Simulation summary

ZrCr<sub>5</sub>Ga<sub>2</sub> (space group P-4m2, tetragonal) / PBEsol / electronic density of states near the Fermi level (within about 0.2 eV) 0.896 states/eV per atom / G<sub>VRH</sub> 92.86 GPa / Hill Young's modulus E<sub>H</sub> 237.9 GPa / elastic stiffness coefficient c<sub>11</sub> 335.8 GPa / elastic stiffness coefficient c<sub>12</sub> 77.93 GPa / elastic stiffness coefficient c<sub>13</sub> 116.0 GPa
W<sub>2</sub>InSi<sub>3</sub> (space group P4mm, tetragonal) / mBEEF / electronic density of states near the Fermi level (within about 0.2 eV) 0.373 states/eV per atom
V<sub>4</sub>SiSnC<sub>2</sub> (space group P-6m2, hexagonal), on the lattice of V4GaSnC2 / r2SCAN / electronic density of states near the Fermi level (within about 0.2 eV) 0.705 states/eV per atom
Ni<sub>4</sub>Ag (space group R-3m, rhombohedral) / AM05 / electronic density of states near the Fermi level (within about 0.2 eV) 1.525 states/eV per atom / spin polarisation near the Fermi level -76.06 % / maximum local spin moment 0.656 μB